1. tetragonal Br$_4$Cl$_2$Cs$_2$Te (space group I4/mmm): r2SCAN meta-GGA hole effective mass (harmonic mean over directions) 1.448 m₀, G$_H$ 6.59 GPa, isotropic Young's modulus in the Voigt–Reuss–Hill (VRH) scheme 16.63 GPa, isotropic Poisson ratio (VRH) 0.261, longitudinal wave velocity of the polycrystalline aggregate 2.255 km s⁻¹
2. trigonal Al$_4$NP$_3$ (space group P3m1): DFT (PBEsol) hole effective mass (harmonic mean over directions) 0.420 m₀, G$_H$ 43.36 GPa, isotropic Young's modulus in the Voigt–Reuss–Hill (VRH) scheme 113.3 GPa, elastic modulus C$_{11}$ 150.6 GPa, elastic modulus C$_{12}$ 70.84 GPa